Calculations on an O atom (bonded to 1 In and 2 Ga; 3.80 Å from the defect) at interstitial H (charge +1; as a hydroxyl; nearest metals Zn at 2.4 Å, Zn at 2.4 Å, Ga at 2.7 Å, In at 2.9 Å and Zn at 3.4 Å) in low-density amorphous structure of InGaZnO4 at 4.75 grams per cubic centimetre with HSE06 on r2SCAN geometries (remark: such values missed their lab check; a learned potential made the glass) yield a quadrupole coupling C_Q of ¹⁷O of 4.69 MHz.